Computed values

half-Heusler ZrPtPb / the relaxation of a second structure type (r2SCAN) / DFT-calculated bandgap Eg of the ZrBeSi-type polymorph: 0.00 eV